Compound; Symmetry; Theory; Result
cubic Ca3 O12 Si3 Y2; Ia-3d; r²SCAN; "1D u_rms(Ca) at 0 K 0.049 Å; 1D u_rms(Y) at 0 K 0.035 Å; 1D u_rms(Si) at 0 K 0.040 Å; 1D u_rms(O) at 0 K 0.055 Å"
orthorhombic sodium gallium hydride (NaGaH4); Cmcm; r²SCAN; "1D u_rms(Na) at 0 K 0.082 Å; 1D u_rms(Ga) at 0 K 0.057 Å; 1D u_rms(H) at 0 K 0.172 Å"
rhombohedral Ca4 Co1 O6; R-3c; r2SCAN+U; "1D u_rms(Ca) at 0 K 0.046 Å; 1D u_rms(Co) at 0 K 0.034 Å; 1D u_rms(O) at 0 K 0.056 Å"
C; Fd-3m; r²SCAN; 1D u_rms(C) at 0 K 0.040 Å
Er2Mn2O7 pyrochlore; -; r2SCAN+U; "1D u_rms(Er) at 0 K 0.032 Å; 1D u_rms(Mn) at 0 K 0.033 Å; 1D u_rms(O) at 0 K 0.051 Å"
hexagonal Ge6 Mn6 Sc1; P6/mmm; r²SCAN; "1D u_rms(Sc) at 0 K 0.046 Å; 1D u_rms(Mn) at 0 K 0.038 Å; 1D u_rms(Ge) at 0 K 0.039 Å"
D019 WCo3; -; r²SCAN; "1D u_rms(W) at 0 K 0.027 Å; 1D u_rms(Co) at 0 K 0.036 Å"
monoclinic CuC4N2H4Cl2; C2/m; r2SCAN+rVV10; "1D u_rms(Cu) at 0 K 0.050 Å; 1D u_rms(C) at 0 K 0.065 Å; 1D u_rms(N) at 0 K 0.060 Å; 1D u_rms(H) at 0 K 0.137 Å; 1D u_rms(Cl) at 0 K 0.061 Å"
orthorhombic As2 Cs2 Pd1; Cmcm; r2SCAN+rVV10; "1D u_rms(Cs) at 0 K 0.051 Å; 1D u_rms(Pd) at 0 K 0.045 Å; 1D u_rms(As) at 0 K 0.049 Å"
tetragonal Nb1 O25 Ta9; I-4; r²SCAN; "1D u_rms(Ta) at 0 K 0.027 Å; 1D u_rms(Nb) at 0 K 0.035 Å; 1D u_rms(O) at 0 K 0.059 Å"
orthorhombic P1 S1 Y1; Pnma; r²SCAN; "1D u_rms(Y) at 0 K 0.038 Å; 1D u_rms(P) at 0 K 0.050 Å; 1D u_rms(S) at 0 K 0.048 Å"
hexagonal calcium zinc oxysulfide (CaZnOS); P63mc; r²SCAN; "1D u_rms(Ca) at 0 K 0.051 Å; 1D u_rms(Zn) at 0 K 0.046 Å; 1D u_rms(O) at 0 K 0.058 Å; 1D u_rms(S) at 0 K 0.051 Å"
orthorhombic O2 Rb2 Sn1; P212121; r²SCAN; "1D u_rms(Rb) at 0 K 0.055 Å; 1D u_rms(Sn) at 0 K 0.041 Å; 1D u_rms(O) at 0 K 0.068 Å"
hexagonal Ba2 Cr1 Nb1 O6; P63/mmc; r2SCAN+U; "1D u_rms(Ba) at 0 K 0.035 Å; 1D u_rms(Cr) at 0 K 0.036 Å; 1D u_rms(Nb) at 0 K 0.030 Å; 1D u_rms(O) at 0 K 0.057 Å"
α-PbO2-type germania; -; r²SCAN; "1D u_rms(Ge) at 0 K 0.031 Å; 1D u_rms(O) at 0 K 0.048 Å"
Tb2OSeF2; P63/m; r²SCAN; "1D u_rms(Tb) at 0 K 0.031 Å; 1D u_rms(O) at 0 K 0.052 Å; 1D u_rms(Se) at 0 K 0.040 Å; 1D u_rms(F) at 0 K 0.058 Å"